DFT results

Formula	Case	Functional	Remark	¹⁷O quadrupole coupling C_Q (eQV_zz/h) [MHz]
melt-quenched amorphous InGaZnO4 (quench rate 3 K/ps)	O atom (bonded to 3 In and 1 Zn at 1.89 to 2.29 Å), pristine, quenched model 7	HSE06 on r2SCAN geometries	such values missed their lab check; a learned potential made the glass	1.27